{"formula": "OH-terminated monoclinic ZrO2(001) (7.5 bridging OH nm⁻²)", "case": "gain peak (mostly the O-H stretch of OH bonded to Mo and two Zr) in the infrared difference spectrum (after less before, reacting groups only, field normal to the surface, 20 cm-1 line width) of the step O-H* + MoO2Cl2 → O-MoO2Cl* + HCl, 1.1 nm² supercell", "xc": "r2SCAN+rVV10", "remark": "such values missed their lab check in r2SCAN+rVV10; the product may have lower forms", "harmonic wavenumber [1/cm]": 3755}
{"formula": "amorphous ZnSnO3", "case": "reaction Sn-O + NH3 → Sn-NH2 + H-O of one molecule with one Sn-O bond, at the bond with the lowest transition state found", "xc": "PBE0-D3(BJ) on r2SCAN+rVV10 geometries", "remark": "barely checked against measurements; a learned potential made the glass; probably about 0.2 eV too low, to judge by coupled cluster on molecules; the search is unsure in glasses with a metal; the attacked bond doesn't fully break; a higher saddle may lie on the way", "ΔE‡ relative to the molecule's lowest minimum beside the bond [eV]": 0.50}
{"formula": "a-InZnO (In:Zn = 5:1)", "case": "In atom (bonded to 5 O at 2.00 to 2.21 Å), defect-free, melt-quenched sample 6", "xc": "r2SCAN", "remark": "such values missed their lab check, which had only other elements; a learned potential made the glass", "indium-115 quadrupolar coupling C_Q [MHz]": 327, "quadrupole asymmetry parameter η": 0.88}
{"formula": "(110) face of bare tantalum", "case": "ordered monolayer of the thiol C12H10S (R-SH → RS* + ½ H2, R = biphenyl-4-yl), grafting density 4.35 molecules/nm², 2 per simulation cell", "xc": "r2SCAN+rVV10 on rev-vdW-DF2 geometries", "remark": "this kind of calculation missed its lab check; such changes were mostly too negative", "overlayer-induced change in work function ΔW [eV]": -2.13}
{"formula": "a-InZnO (In:Zn = 1:2)", "case": "O atom (neighbours Zn at 1.95 Å (which has 4 O), Zn at 2.00 Å (4 O), In at 2.10 Å (5 O), Zn at 2.45 Å (3 O); 3.34 Å from the defect) at an O vacancy (charge 0; the missing O was bonded to 1 In and 2 Zn; nearest metals Zn at 1.6 Å, Zn at 1.6 Å, In at 1.9 Å, Zn at 3.3 Å and Zn at 3.4 Å)", "xc": "r2SCAN with half a core hole", "remark": "such values missed their lab check; a learned potential made the glass", "O K-edge absorption onset shift relative to the same atom without the defect [eV]": -0.46, "O K-edge XANES centroid shift (same atom, with defect minus without) [eV]": -0.05}
{"formula": "CH3N(C)CH2C(CH3)O* → CH3N(C)CH2C(CH2)O* + H* on Ni(111)", "xc": "harmonic transition-state theory on r2SCAN+rVV10//rev-vdW-DF2", "remark": "the same calculation in rev-vdW-DF2 missed its lab check on barriers", "log10 k_fwd (s⁻¹) at 200 °C": 7.8, "log10 k_fwd (s⁻¹) at 300 °C": 8.7, "log10 k_fwd (s⁻¹) at 400 °C": 9.4, "log10 of the reverse reaction rate per site in s⁻¹ at unit coverages and 300 °C": 3.6}
{"formula": "reaction Ru(Me-amd)2(CO)2* → Ru(CH3NC(CH3)NCH2)(Me-amd)(CO)2* + H* on Ru(0001) precovered with 5.0 O per nm²", "case": "1.59 nm² cell, Me-amd: N,N'-dimethylacetamidinate", "xc": "harmonic transition-state theory on rev-vdW-DF2", "remark": "this method missed its lab check on clean surfaces' barriers; may be too fast, as any rise to the separated fragments isn't counted", "log10 k_fwd (s⁻¹) at 200 °C": 9.0, "log10 k_fwd (s⁻¹) at 300 °C": 9.7, "log10 k_fwd (s⁻¹) at 400 °C": 10.2}
{"formula": "wurtzite ZnO", "sg": "P63mc", "case": "Cu on Zn's site next to Si on Zn's site, charge +2, spin 1/2, about C1 symmetry, nucleus: O with 1 Cu at 1.89 Å and 3 Zn at 1.96 to 2.01 Å, 1.89 Å from the atom with the most spin", "xc": "PBEsol on HSE06 geometries", "isotropic part of the ¹⁷O hyperfine tensor [MHz]": -28.8, "¹⁷O dipolar hyperfine coupling T (A∥ = a_iso + 2T) [MHz]": -21.9, "nuclear quadrupole coupling constant of ¹⁷O [MHz]": -2.60, "site spin magnetisation (Voronoi-cell integration) [electrons]": 0.133}
{"formula": "amorphous Si3N4 functionalized with NH2 (4.3/nm²) and NH (4.3/nm²)", "case": "etch step (*N)3SiF + HF(g) → (*N)2SiF2 + *NH (HF breaking the Si-N back bond, with a neighbouring group of the surface as the proton's relay), cleavage of the 1.74 Å bond of the Si initially coordinated by F at 1.61 Å and N at 1.74, 1.74 and 1.75 Å, cell area 1.16 nm²", "xc": "rev-vdW-DF2//r2SCAN+rVV10", "remark": "r2SCAN+rVV10 missed its lab check on barriers; a higher saddle may lie on the way; its edge-sharing tetrahedra may be unusually reactive; one patch of a glass that a learned potential made; one site of one small amorphous model; the saddle covers only a later part of the step; the surface is metastable, as it has a lower form", "barrier height relative to the separated reactants [eV]": 1.13}
{"formula": "F-covered monoclinic HfO2(-111), 18.3 F atoms/nm²", "case": "reaction Hf(dmae)2* + 2 F* → Hf vacancy + HfF2(dmae)2(g) (dmae = 2-dimethylaminoethoxide) at a top Hf atom (originally bonded to 6 F; already out on the surface, 6.3 Å from its lattice site), 1.31 nm² supercell with the surface rebuilt", "xc": "RPBE//r2SCAN+rVV10", "remark": "not checked against measurements; includes a rearrangement of the surface; the last uptake includes an O atom's return to its site; the surface has many rebuilt forms, and lower ones may exist; the surface is metastable, as it has a lower form", "energy to desorb the etch product [eV]": 0.40}
{"formula": "Y2O3 (bixbyite), (111) surface, no adsorbates", "case": "ligand transfer O* + MoF6 → O-MoF5* + F*, which hands F to a top Y atom (originally bonded to 5 O), surface unit cell of 1.94 nm²", "xc": "RPBE//r2SCAN+rVV10", "remark": "not checked against measurements; a higher saddle may lie on the way; the barrier may be largely the molecule's release from another site", "activation barrier relative to the adsorbed state [eV]": 0.80, "TS energy relative to separated reactants [eV]": -1.00}
{"formula": "gas-phase insertion reaction of SiHCl with TiF4 giving Ti(SiHClF)F3", "xc": "PBE0-D3(BJ)//ωB97X-D3(BJ)", "remark": "the same calculation in ωB97M-V missed its lab check on transition metals' reaction enthalpies", "ΔH_rxn at 298 K [kJ/mol]": -131.7}
{"formula": "a-InGaO (In:Ga = 2:1)", "case": "O atom (bonded to 3 In and 1 Ga; 2.35 Å from the defect) at an O vacancy holding two H (charge +2; as one H on metal and a hydroxyl; the missing O was bonded to 1 In and 2 Ga; nearest metals Ga at 2.0 Å, Ga at 2.1 Å, In at 2.4 Å, In at 3.0 Å and Ga at 3.7 Å)", "xc": "r2SCAN", "remark": "such values missed their lab check; a learned potential made the glass", "NQCC C_Q for ¹⁷O [MHz]": 3.48, "quadrupole asymmetry parameter η": 0.82}
{"formula": "the reaction Al(CH3)3F* → Al(CH3)3* + F* on Al/Ru-terminated RuAl(110)", "xc": "rev-vdW-DF2", "remark": "this method missed its lab check; a bond is so stretched that an adsorbate may be little more than its pieces; only an estimate, as no saddle converged", "forward barrier Ea,fwd, referenced to the adsorbed reactant [eV]": 0.27}
{"formula": "amorphous Ru50Ti50 with one Ru atom replaced by Pd", "case": "mean of the per-site values", "xc": "r2SCAN", "remark": "not checked against measurements; a learned potential made the glass", "substitution energy relative to bulk Pd and bulk Ru [eV]": -0.13}
{"formula": "Al_P in free-standing monolayer phosphorene", "xc": "HSE06", "remark": "not checked against measurements", "formation energy when neutral (from fcc Al and black P) [eV]": 0.29, "E_f^0 with μ_P set by the monolayer and the remaining μi by the elemental phases [eV]": 0.30}